Computed values

1. bare monoclinic HfO2(-111), one impact of a neutral 5 eV Cl atom, incident along the normal, aimed at a point 0.1 Å from the highest Hf atom, on a line that passes 1.69 Å from O at the top and 0.10 Å from Hf 0.9 Å below the top, slab at 0 K, depths below the host's highest atom, negative above it: r2SCAN molecular dynamics (remark: one trajectory, not a mean) projectile nearest-neighbour distance after 1.3 fs 3.92 angstrom, projectile nearest-neighbour distance after 13.2 fs 3.36 angstrom, projectile nearest-neighbour distance after 24.9 fs 2.81 angstrom, projectile nearest-neighbour distance after 36.2 fs 2.32 angstrom, projectile nearest-neighbour distance after 51 fs 1.87 angstrom, projectile nearest-neighbour distance after 53.2 fs 1.86 angstrom
2. bare Pt(111) surface, one impact of a neutral 6.8 eV Xe atom, incident at 30° from the normal, on a line that passes 0.41 Å from Pt at the top and 0.81 Å from Pt 2.3 Å below the top, slab at 0 K, depths below the host's highest atom, negative above it: r2SCAN molecular dynamics (remark: one trajectory, not a mean) projectile nearest-neighbour distance after 1.3 fs 4.46 angstrom, projectile nearest-neighbour distance after 24 fs 3.92 angstrom, projectile nearest-neighbour distance after 44.4 fs 3.49 angstrom, projectile nearest-neighbour distance after 65 fs 2.88 angstrom, projectile nearest-neighbour distance after 86.5 fs 2.26 angstrom, projectile nearest-neighbour distance after 101.9 fs 2.06 angstrom